Calculated properties

## gaseous Mn(EtCp)2
ωB97M-V//PBE0-D3(BJ) results
remark: a ground state's spin is unsure
energy of the sextet relative to the doublet: 9 kJ/mol

## gaseous Mn(iPrCp)2
ωB97M-V//PBE0-D3(BJ) results
remark: a ground state's spin is unsure
energy of the sextet relative to the doublet: 9.5 kJ/mol

## gaseous Fe(acnac)3, acnac: 4-methylamino-3-penten-2-onato
PBE0-D3(BJ) results
remark: a ground state's spin is unsure
energy of the sextet relative to the doublet: -25.0 kJ/mol
energy of the quartet relative to the doublet: 29.2 kJ/mol

## gaseous Fe(nacnac)3, nacnac: N,N'-dimethyl-2,4-pentanediiminato
ωB97M-V//PBE0-D3(BJ) results
remark: a ground state's spin is unsure
energy of the sextet relative to the doublet: 25.5 kJ/mol
energy of the quartet relative to the doublet: 52.7 kJ/mol